{"formula": "orthorhombic NiSi", "sg": "Pnma, #62", "case": "unsupported (001) film with a thickness of 0.84 nm, made, conduction along [100] at 300 K, slab of 12 atomic layers cleaved to leave Si 0.59 Å above the underlying Ni plane on each face, ordered array of 5.9 Cl adatoms per nm² on the upper face", "xc": "PBEsol on rescaled r²SCAN geometries", "remark": "not checked against measurements; for the clean film: a slightly lower magnetic state may exist", "ratio to the clean film's ballistic conductance (along the same crystal direction)": 0.810}
{"formula": "cubic Ir", "sg": "Fm-3m, #225", "case": "unsupported (110) film with a thickness of 0.68 nm, made, thickness: 5 atomic layers, top-side adsorbate: ordered O at 9.5 atoms/nm², temperature: 300 K, transport direction: [001]", "xc": "PBEsol on rescaled r²SCAN geometries", "remark": "not checked against measurements; for the clean film: functionals differ widely on its moments", "ratio to the clean film's ballistic conductance (along the same crystal direction)": 0.490}
{"formula": "hexagonal MoP", "sg": "P-6m2, #187", "case": "unsupported (0001) film with a thickness of 0.8 nm, made, 5 atomic layers, Mo-terminated on both sides, ordered O adlayer of 5.5 atoms/nm² on the top surface, T = 300 K, transport along [1-100]", "xc": "PBEsol on rescaled r²SCAN geometries", "remark": "not checked against measurements; for the clean film: functionals differ widely on its moments", "ratio to the clean film's ballistic conductance (along the same crystal direction)": 0.637}